The reaction Si-H* + InEt3 → Si-InEt2* + C2H6 (ligand exchange on a hydrogen-ended surface) on Si(100)-(2×1):H (one H per dimer atom) (simulation box cross-sectional area: 1.18 nm2) was studied in HSE06-D3(BJ)//r2SCAN+rVV10 (remark: not checked against measurements), where its E<sub>a</sub> (from the adsorbed state) equals 0.93 eV, its transition-state energy relative to the separated reactants equals 0.10 eV, its reverse activation barrier E<sub>a</sub>,r with respect to the adsorbed products equals 1.96 eV and its overall activation energy (maximum energy increase from any state to any later state, including desorption) equals 0.93 eV.